Calculated properties

| Crystal | Space group | Theory | Result |
|---|---|---|---|
| Mg6AgIn2 | P-62m | r²SCAN | absorption cross section per particle volume (C_abs/V) for a small sphere immersed in water, 400 to 700 nm 7.7 μm²/μm³; absorption cross section per particle volume (C_abs/V) for a small sphere immersed in water, 700 to 1350 nm 2.1 μm²/μm³ |
| La2Cu4ZnAl3 | P-4m2 | r²SCAN | average net Bader charge per La atom 1.47 e; average net Bader charge per Cu atom -1.40 e; average net Bader charge per Zn atom -0.13 e; average net Bader charge per Al atom 0.93 e |
| Rb₂BaZn₂Se₄ | C2/m, no. 12 | r2SCAN + spin-orbit coupling | SOC-induced valence-band spin splitting 0.00 meV; linear spin-splitting coefficient for holes 0.00 eV Å; conduction-band spin splitting Δ_c 0.00 meV; SOC-induced spin-splitting parameter α (conduction band) 0.00 eV Å |
| La5Ir2Pt2 | Cmce | r²SCAN | formation energy per atom -1.0 eV/atom |
| AmO2 | Fm-3m | r²SCAN | partial DOS of Am 6d states at E_F per eV and Am atom 0.048; partial DOS of Am 5f states at E_F per eV and Am atom 1.40; partial DOS of O 2p states at E_F per eV and O atom 0.29 |
| CsRb2Ba2Br7 | Imm2 | r2SCAN+rVV10 | energy offset between the first and second valence bands 0.00 eV |
| SrIn₂I₈ | C2/m, no. 12 | r2SCAN+rVV10 | average net Bader charge per Sr atom 1.55 e; average net Bader charge per In atom 1.15 e; average net Bader charge per I atom -0.48 e |
| V₅WCr₆ | Cmmm, no. 65 | r²SCAN | plasma frequency ω_p 5.63 eV; root-mean-square Fermi velocity 4.35 ×10⁵ m/s; interconnect figure of merit ρλ 7.48 ×10⁻¹⁶ Ω m²; minimum plasma frequency 5.34 eV; ħω_p (max) 6.10 eV; best-axis ρλ 6.34 ×10⁻¹⁶ Ω m² |
| LiNbFeSi | F-43m | r²SCAN | energy offset between the first and second valence bands 0.00 eV |
| Mn₃Cr₂Ti(PO₄)₆ | P1, no. 1 | r2SCAN+U | C45 -3.2 GPa; C46 7.5 GPa; C56 4.6 GPa |
| ScTiAu4Al2 | P4/mmm | r²SCAN | imaginary dielectric function ε_2 (interband only) at 0.5 eV 40; imaginary dielectric function ε_2 (interband only) at 0.75 eV 35; imaginary dielectric function ε_2 (interband only) at 1 eV 33; imaginary dielectric function ε_2 (interband only) at 1.25 eV 26; imaginary dielectric function ε_2 (interband only) at 1.5 eV 20; imaginary dielectric function ε_2 (interband only) at 2 eV 17 |
| LiCa₂CuH₆ | Fm3̄m, no. 225 | r²SCAN | copper 3d occupation number per atom 9.8; normalized first moment of the occupied Cu 3d projected density of states about the VBM -3.90 eV; hydrogen 1s occupation number per atom 1.6; normalized first moment of the occupied H 1s projected density of states about the VBM -5.61 eV |